Calculated properties

clean Si(001)-2×1, band of the antisymmetric Si-H stretch of SiH3 bonded to Si (2 modes per cell) at the reacting site after the step SiH4(g) → SiH3* + H* (at the two atoms of one dimer (bare Si and bare Si)), 2.4 nm² cell / rev-vdW-DF2 (remark: the product may have lower forms) / harmonic vibrational frequency (intensity-weighted average) 2139 cm⁻¹
SiO2(101) (α-cristobalite, 4.9 NH2/nm²), band of the Hf-N stretch of N bonded to two C and Hf (mixed with the rock of CH3 bonded to C; rock of CH3 bonded to N; 2 modes per cell) at the reacting site after the step N-H* + Hf(NEtMe)4 → N-Hf(NEtMe)3* + HNEtMe, lateral cell size 1.6 nm² / r²SCAN+rVV10 (remark: such values missed their lab check in r2SCAN+rVV10; one of several forms of this termination; the product may have lower forms) / harmonic vibrational frequency (intensity-weighted average) 567 cm⁻¹ / ω_harm (D in place of H) 489 cm⁻¹